First-principles data

compound & system & theory & remark & EB(Ti 2p3/2) (adsorbate-free surface E_vac = 0, calibrated to one experimental line) [eV] \\
\hline
pristine (101) facet of anatase TiO2 & surface Ti atom (bonded to 5 O, and to I of the adsorbate; 0.8 Å below the adsorbate-free surface's top heavy atom) beside reacted SiH2I2 (split into H2ISi (on O and Ti) and I (on Ti)), coverage 0.86 per nm² & HSE06 ΔSCF on r2SCAN+rVV10 geometries & its lab check passed, but had no case like this; its calibration, in a metal, may not carry over; other products may be lower; less sure, as electrons probably drifted into a level that the hole pulls down; less sure for a transition metal in a compound & 463.40 \\